4H-SiC (P6_3mc, no. 186), lanthanum-for-carbon substitution, 4H, C(h) site, q = -1, La off-center, no phonon–carrier scattering, defect density 1e20 cm⁻³, orientational average
functional: PBEsol (partly with r²SCAN force constants) + T-matrix and Boltzmann transport
remark: the same calculation in r2SCAN missed its lab check on dopants that give free carriers; the defect's scattering is probably a little low; from a small supercell, whose images affect the defect strongly
κL (300 K, boundary MFP 20 nm): 20.3 W m-1 K-1
κL (300 K, boundary MFP 100 nm): 36.8 W m-1 K-1
κL (300 K, boundary MFP 1000 nm): 53.7 W m-1 K-1

W (Im-3m, no. 229), fluorine in an interstitial position, p(HF) = p(H2) = 1 bar, assuming no compound formation
functional: r²SCAN
remark: not checked against measurements
log10 of the fluorine solubility (atoms per host atom) at 100 °C: -80.8
log10 of the fluorine solubility (atoms per host atom) at 400 °C: -46.7
log10 of the fluorine solubility (atoms per host atom) at 800 °C: -30.9

noncentrosymmetric orthorhombic Pca2₁ polymorph of ZrO2, (001) film, +2% biaxial strain, homogeneous switching via Pbcm with O crossing the cation planes
functional: r²SCAN+rVV10
anion switching displacement relative to the cations (mean): 0.730 Å
average dynamical charge per anion along the switching path: -2.09 e

rutile TiO2 (P42/mnm), Ag on Ti's site, net spin 1 μB at charge -2 and 0 μB at charge -3
functional: HSE
remark: depends on the cell's size; such values missed their lab check
luminescence band width at 0 K for capture of an electron by the defect with charge -2: 0.50 eV

the reaction SiH3SiH2SiH2* → SiH3SiH2* + SiH2* on Si-terminated Mo3Si(110)
functional: harmonic transition-state theory on rev-vdW-DF2
remark: this method missed its lab check on barriers; an adsorbate has partly split; further bonds break past the saddle
log₁₀ of the forward rate constant kf (s⁻¹) at 200 °C: 9.4
log₁₀ of the forward rate constant kf (s⁻¹) at 300 °C: 9.8
log₁₀ of the forward rate constant kf (s⁻¹) at 400 °C: 10.1
log10 of the reverse reaction rate per site in s⁻¹ at unit coverages and 300 °C: 2.5

molecule of O2 occupying an interstice of a low-density amorphous InGaZnO4 network (mass density 5.53 g/cm³), EF at the CBM, relative to O2 gas
functional: HSE06 (relaxed in HSE06)
remark: a learned potential made the glass; not checked against measurements, and a related check on crystals missed; without dispersion
standard deviation of the defect formation energy over void-adjacent sites (q = 0): 0.33 eV
standard deviation of the defect formation energy over void-adjacent sites (q = -1): 0.33 eV
standard deviation of the defect formation energy over void-adjacent sites (q = -2): 0.42 eV

pair of neutral Ga and Ru atoms in vacuum, pair energy minus the sum of the isolated-atom energies, lowest state found
functional: scalar-relativistic r²SCAN
remark: not checked against measurements
interaction energy ΔE_int at 1.3 Å: 35.68 eV
interaction energy ΔE_int at 1.4 Å: 22.00 eV
interaction energy ΔE_int at 1.5 Å: 12.87 eV
interaction energy ΔE_int at 1.6 Å: 6.881 eV
interaction energy ΔE_int at 1.8 Å: 0.711 eV
interaction energy ΔE_int at 2 Å: -1.529 eV

amorphous In-Ga-Zn oxide (In:Ga:Zn = 4:2:3), In atom (bonded to 6 O at 2.10 to 2.41 Å), defect-free, quenched sample 1
functional: r²SCAN with semicore states
remark: such values missed their lab check, which had only other elements; a learned potential made the glass
¹¹⁵In C_Q: -253 MHz

beta-Ga2O3 (C2/m), Cr on Ga's site, charge 0, spin 3/2, on the Ga site with 6 O at a mean 2.00 Å, about Cs symmetry, nucleus: Ga with 4 O at 1.83 to 1.86 Å, 3.3 Å from the atom with the most spin
functional: r²SCAN on HSE06 geometries
remark: the isotropic part lacks core polarization; in a test radical the isotropic part was over 25% off the all-electron value
gallium-69 contact hyperfine constant: 11.7 MHz
⁶⁹Ga anisotropic hyperfine parameter b (A∥ = a + 2b): 0.78 MHz

three-coordinated Ge defect (2 × Ge, 1 × O neighbors) near the interface of Ge(001) with GeO2, 0.9 Å into the Ge from interface 1, total charge 0, reaction: Ge-H + HF → Ge-F + H2
functional: r²SCAN
remark: one path at one site in one model; not checked against measurements
initial state (IS) energy with the noninteracting neutral passivated defect and HF gas molecule as the reference: -0.19 eV
TS energy vs. isolated neutral passivated site + HF(g): 1.37 eV
EFS relative to isolated neutral passivated site + HF(g): -0.27 eV
energy of the separated products relative to the separated reactants: -0.39 eV

H-covered Si(001)-2×1, reaction SiH3CH3(g) + H* → SiH2CH3* + H2(g) (exchange with a surface group; the two bonds swap partners) at a surface Ge atom next to Ge, 2.36 nm² cell
functional: transition-state theory on RPBE//r²SCAN+rVV10
remark: not checked against measurements
log10 of the pseudo-first-order rate constant (s⁻¹) for reaction of a free site with the gas at 1 Torr and 400 °C: -13.3
log10 of the pseudo-first-order rate constant (s⁻¹) for reaction of a free site with the gas at 1 Torr and 600 °C: -9.4
log10 of the pseudo-first-order rate constant (s⁻¹) for reaction of a free site with the gas at 1 Torr and 800 °C: -6.9
log10 of the pseudo-first-order rate constant (s⁻¹) for reaction of a free site with the gas at 1 Torr and 1000 °C: -5.2

a shorted capacitor of polar (Pca21) HfO2 (001) between B-ended ZrB2(0001) electrodes, 8 cation planes thick, AlB2-type ZrB2 strained to fit the film, abrupt single-domain model, polarization counted from cubic fluorite, at the interface that the polarization points away from
functional: r²SCAN+rVV10
remark: not checked against measurements
interfacial O–B contact density (O in the film, B in the electrode): 15.3 per nm²
minimum O(film)–B(electrode) interatomic distance d_min: 1.49 Å
average length of interfacial contacts between O atoms of the film and B atoms of the electrode: 1.53 Å
interfacial Hf–B contact density (Hf in the film, B in the electrode): 24.2 per nm²
minimum Hf(film)–B(electrode) interatomic distance d_min: 2.45 Å
average length of interfacial contacts between Hf atoms of the film and B atoms of the electrode: 2.79 Å

gaseous CHF2Br⁻, doublet, in loosely held pieces, anion of: bromodifluoromethane
functional: ωB97X-D3(BJ)
C–H distance: 1.103 Å
closest C-F distance: 1.343 Å
C–Br distance: 3.569 Å

clean Ru(0001) surface, reaction Hf(OtBu)4 → Hf(OtBu)3* + OtBu* (Hf(OtBu)4 = tetrakis(tert-butoxo)hafnium) at a full inhibitor layer of (dimethylamino)trimethylsilane (bound by SiMe3(NMe2) → SiC5H14N* + ½ H2; 1.9 per nm²), at a gas pressure of 10 Pa, in a 1.57 nm² simulation cell
functional: transition-state theory on r²SCAN+rVV10
remark: not checked against measurements; from a constrained structure, not a true saddle; the inhibitors move aside, over an unknown barrier; with estimated vibrations
log10 of the first-order pre-exponential factor for reaction of the adsorbed species in s⁻¹ at 250 °C: 11.8
log10 k_fwd (k_fwd in s⁻¹, adsorbed reactant) at 250 °C: -15.3

reaction Hf(N(CH3)2)2(NH)* → Hf(HN(CH3)2)(N(CH3)2)N* on Hf/N-terminated HfN(100)
functional: optB88-vdW//rev-vdW-DF2
remark: this method puts whole depositions too far uphill; the program warned about an electronic state
reaction energy E_rxn, non-interacting separate adsorbates: 1.21 eV

pair of neutral Se and Hf atoms in vacuum, pair energy minus the sum of the isolated-atom energies, lowest state found
functional: scalar-relativistic CCSD(T)
remark: not checked against measurements; lacks spin-orbit coupling, which matters here
interaction energy ΔE_int at 1 Å: 193.6 eV
interaction energy ΔE_int at 1.1 Å: 123.4 eV
interaction energy ΔE_int at 1.3 Å: 52.06 eV
interaction energy ΔE_int at 1.4 Å: 33.39 eV
interaction energy ΔE_int at 1.5 Å: 20.05 eV
interaction energy ΔE_int at 1.6 Å: 10.99 eV

SiF2I adsorbed on Si-terminated MnP-type RhSi(011) (axes b < a < c)
functional: r²SCAN+rVV10//rev-vdW-DF2
remark: the same calculation in rev-vdW-DF2 missed its lab check; some starts fell apart, so it may be short-lived
E_form using HF, SiH4, HI and H2 gases as references: -4.86 eV

the gas-phase reaction RuO4 + HOSiH2OSiH2OH → RuO3(OSiH2OSiH2OH)(OH), path: proton relay through the neighboring OH; second reactant: a molecular model of a pair of neighbouring silanols; surface modeled: silica
functional: transition-state theory with Eckart tunneling on ωB97M-V//ωB97X-D3(BJ)
remark: not checked against measurements; the direct proton transfer may be lower
log₁₀ reaction probability per collision (100 °C, high-pressure limit): -24.7
log₁₀ reaction probability per collision (200 °C, high-pressure limit): -20.9
log₁₀ reaction probability per collision (300 °C, high-pressure limit): -18.4
log₁₀ reaction probability per collision (400 °C, high-pressure limit): -16.6

an adlayer of dmap on Ni/Si-terminated NiSi(111), 1.16 nm² cell, dmap: 1-dimethylamino-2-propoxide
functional: rev-vdW-DF2
eΦ at an adsorbate coverage of 3.5 per nm²: 3.23 eV
mean Bader partial charge summed over each adsorbate, at 3.5 adsorbates per square nanometer: -0.83 e
eΦ at an adsorbate coverage of 4.3 per nm²: 3.01 eV
mean Bader partial charge summed over each adsorbate, at 4.3 adsorbates per square nanometer: -0.82 e

an antiparallel bilayer of CdBr2 on InSe midway between AbbA BaC and AbbA CbA stacking, sites lettered from the bottom, anions in capitals, strained to a common lattice
functional: rev-vdW-DF2 in Quantum ESPRESSO on VASP's geometries
remark: not checked against measurements; sensitive to the choice of valence shells
energy with respect to the AbbA BaC stacking configuration: 12.74 meV per unit cell

the reaction SiH3CH2CHCH2* → CH2CHCH2* + SiH3* on Si-terminated IrSi(011) (axes b < a < c)
functional: harmonic transition-state theory on rev-vdW-DF2
remark: this method missed its lab check on barriers; it probably has a faster way to split
log10 of the reverse reaction rate per site in s⁻¹ at unit coverages and 300 °C: -9.5
log10 of the reactive uptake coefficient per gas-surface collision at T = 300 °C: -6.0

Ga dangling bond (backed by three As) with added F near the interface of Al2O3 on In0.5Ga0.5As(110), 1.1 Å beneath interface 1 in In0.5Ga0.5As, upper (110) In0.5Ga0.5As–Al2O3 interface
functional: r²SCAN
remark: one site in one model; the site was built around H, so may be tight; a lower structure may be missing; the passivant also bonds to other atoms; not checked against measurements
binding energy (positive if bound) relative to interstitial F 8.0 Å into the In0.5Ga0.5As (Fermi level at the VBM of In0.5Ga0.5As): 2.12 eV
binding energy (positive if bound) relative to interstitial F 8.0 Å into the In0.5Ga0.5As (Fermi level at mid-gap of In0.5Ga0.5As): 2.12 eV
binding energy (positive if bound) relative to interstitial F 8.0 Å into the In0.5Ga0.5As (Fermi level at the CBM of In0.5Ga0.5As): 2.12 eV

α-quartz SiO2, magnesium-for-silicon substitution paired with a carbon-for-silicon substitution, charge -2, C1 symmetry, local vibrational mode: the highest of 4, mainly a stretch of O-C
functional: r²SCAN
fraction of the mode's kinetic energy localized on the defect's C atom: 0.55
fraction of the mode's kinetic energy on one O atom 1.27 Å from the defect C atom: 0.38
angle of the mode eigenvector to the crystallographic c axis at the defect's carbon atom: 40 deg

an isolated pair of neutral S and W atoms, lowest electronic state found, spin-unrestricted
functional: scalar-relativistic PBE0
remark: unlike r2SCAN's
difference between the numbers of majority- and minority-spin electrons at 1.3 Å: 2
difference between the numbers of majority- and minority-spin electrons at 1.4 Å: 2
difference between the numbers of majority- and minority-spin electrons at 1.5 Å: 2
difference between the numbers of majority- and minority-spin electrons at 1.6 Å: 2
difference between the numbers of majority- and minority-spin electrons at 1.8 Å: 2
difference between the numbers of majority- and minority-spin electrons at 2 Å: 2